Calculated properties

H at the Σ17 (410)[001] symmetric tilt grain boundary in fcc Cu, interstitial solute, areal density 3.79 nm⁻²
functional: LAK + Landauer transport
remark: the same calculation in r2SCAN missed its lab check on pure metals' clean boundaries; may not be converged
additional specific resistance due to the solute: 0.082 fΩ m²
resistance-area product: 0.215 fΩ m²
mean electron reflection probability: 19.6 %
area-normalized Landauer conductance: 0.9107 ×10¹⁵ S/m²

C at the Σ5 (001) twist grain boundary in fcc Rh, interstitial, 2.77 solute atoms per nm²
functional: LAK + Landauer transport
remark: the same calculation in r2SCAN missed its lab check on pure metals' clean boundaries; may not be converged
additional specific resistance due to the solute: 0.064 fΩ m²
resistance-area product: 0.439 fΩ m²
mean electron reflection probability: 51.3 %
area-normalized Landauer conductance: 1.168 ×10¹⁵ S/m²

interstitially O-doped Σ5 (210)[001] symmetric tilt GB in CsCl-type NiAl, solute concentration per unit boundary area: 5.45 nm⁻²
functional: PBEsol + Landauer transport
remark: the same calculation in r2SCAN missed its lab check on pure metals' clean boundaries; the solute changed the boundary's structure; may not be converged
additional specific resistance due to the solute: 0.625 fΩ m²
resistance-area product: 1.41 fΩ m²
mean electron reflection probability: 59.0 %
area-normalized Landauer conductance: 0.4190 ×10¹⁵ S/m²

Co substituting for Al at the (211) twin boundary in θ-CuAl2, solute concentration per unit boundary area: 1.36 nm⁻²
functional: r2SCAN + Landauer transport
remark: this method missed its lab check on pure metals' clean boundaries; may include another fault beside the boundary; what a magnetic solute adds depends strongly on the functional; the functionals differ on the solute's moment; may not be converged
additional specific resistance due to the solute: 0.159 fΩ m²
resistance-area product: 1.07 fΩ m²
mean electron reflection probability: 50.5 %
area-normalized Landauer conductance: 0.4709 ×10¹⁵ S/m²

P-doped Σ13 (431)[-111] symmetric tilt grain boundary of bcc Mo, solute in place of Mo, solute density per area 3.95 nm⁻²
functional: r2SCAN + Landauer transport
remark: this method missed its lab check on pure metals' clean boundaries; the solute changed the boundary's structure; may not be converged
additional specific resistance due to the solute: 0.151 fΩ m²
resistance-area product: 0.961 fΩ m²
mean electron reflection probability: 53.2 %
area-normalized Landauer conductance: 0.5534 ×10¹⁵ S/m²

interstitial oxygen at an asymmetric 86° grain boundary in hexagonal close-packed ruthenium, boundary planes (8 -9 1 5)/(4 -3 -1 -15), site ranked 89 of 143 by stability with a machine-learned interatomic potential (1 = most stable), 0.97 solute atoms/nm²
functional: PBEsol + Landauer transport
remark: the same calculation in r2SCAN missed its lab check on pure metals' clean boundaries; may depend on the cell's size
additional specific resistance due to the solute: 0.059 fΩ m²
resistance-area product: 0.874 fΩ m²
mean electron reflectivity seen from the (8 -9 1 5) grain: 56.0 %
mean electron reflectivity seen from the (4 -3 -1 -15) grain: 61.6 %
area-normalized Landauer conductance: 0.6726 ×10¹⁵ S/m²

Si substituting for Ti at the (113) twin boundary in C54 TiSi<sub>2</sub>, 1.4 nm⁻² solute, setting a < b < c
functional: PBEsol + Landauer transport
remark: the same calculation in r2SCAN missed its lab check on pure metals' clean boundaries; may not be converged
additional specific resistance due to the solute: 0.37 fΩ m²
resistance-area product: 2.02 fΩ m²
mean electron reflection probability: 54.9 %
area-normalized Landauer conductance: 0.2711 ×10¹⁵ S/m²

interstitial H at the (111) twin boundary in MnP-type NiSi, 2.63 solute atoms per nm²
functional: LAK + Landauer transport
remark: the same calculation in r2SCAN missed its lab check on pure metals' clean boundaries; may not be converged
additional specific resistance due to the solute: 0.1 fΩ m²
resistance-area product: 1.72 fΩ m²
mean electron reflection probability: 51.1 %
area-normalized Landauer conductance: 0.2968 ×10¹⁵ S/m²

Si at the Σ11 (113)[1-10] symmetric tilt grain boundary in fcc Ir, solute in place of Ir, solute density per area 2.72 nm⁻²
functional: r2SCAN + Landauer transport
remark: this method missed its lab check on pure metals' clean boundaries; may not be converged
additional specific resistance due to the solute: 0.188 fΩ m²
resistance-area product: 0.473 fΩ m²
mean electron reflection probability: 49.1 %
area-normalized Landauer conductance: 1.038 ×10¹⁵ S/m²

substitutional Ag on the Si site at the (112)[1-10] symmetric tilt grain boundary of C11b MoSi<sub>2</sub>, solute concentration per unit boundary area: 1.22 nm⁻²
functional: PBEsol + Landauer transport
remark: the same calculation in r2SCAN missed its lab check on pure metals' clean boundaries; may not be converged; sensitive to the cell, as the crystal has few channels
additional specific resistance due to the solute: 0.9 fΩ m²
resistance-area product: 14.6 fΩ m²
mean electron reflection probability: 67.8 %
area-normalized Landauer conductance: 0.04649 ×10¹⁵ S/m²

interstitial B at the Σ3 (112)[1-10] symmetric tilt grain boundary in fluorite CoSi2, solute concentration per unit boundary area: 0.96 nm⁻²
functional: r2SCAN + Landauer transport
remark: this method missed its lab check on pure metals' clean boundaries; may not be converged
additional specific resistance due to the solute: 0.11 fΩ m²
resistance-area product: 1.82 fΩ m²
mean electron reflection probability: 59.6 %
area-normalized Landauer conductance: 0.3273 ×10¹⁵ S/m²

Co substituting for Al at the Σ3 (112)[1-10] symmetric tilt grain boundary in CsCl-type RuAl, solute concentration per unit boundary area: 4.59 nm⁻²
functional: r2SCAN + Landauer transport
remark: this method missed its lab check on pure metals' clean boundaries; what a magnetic solute adds depends strongly on the functional; may not be converged
additional specific resistance due to the solute: 0.447 fΩ m²
resistance-area product: 1.10 fΩ m²
mean electron reflection probability: 60.1 %
area-normalized Landauer conductance: 0.5452 ×10¹⁵ S/m²